Simulation summary

crystal & case & method & remark & lattice thermal conductivity at room temperature with defect scattering from force-constant changes only [W/mK] \\
\hline
3C-silicon carbide & Ga_C defect, defect conc. 1E20/cm3, q = +2, 3 unpaired e⁻, excl. free-carrier scattering & r2SCAN + T-matrix and Boltzmann transport & this method missed its lab check on dopants that give free carriers; the defect's scattering is probably a little low; leaves out scattering by the defect's spin or reorientation; may not be converged in the phonon mesh & 273 \\